ordered Ta₀.₅Nb₀.₅Pd₂ [Pmmm] / r2SCAN / volume: 15.6 Å³ per atom
Ba3LaIr2O9 [C2/c] / r2SCAN / field gradient Vzz (La): -4.62 ×10²¹ V/m² / field gradient's asymmetry (La): 0.19 / quadrupole coupling size (La): 23.0 MHz / highest NQR line (La): 4.91 MHz
IrPd3Pt4 [I4/mmm] / r2SCAN / shear modulus: 76.5 GPa / Young's modulus: 208 GPa / Poisson ratio: 0.36 / density: 17.9 g/cm³ / hydrostatic bulk modulus: 248 GPa / universal anisotropy index: 0.44
ordered RbCd₀.₅Zn₁.₅F₆ [R3̄m] / r2SCAN / magnetisation: 0.084 T / spin polarisation at Fermi level: -96 %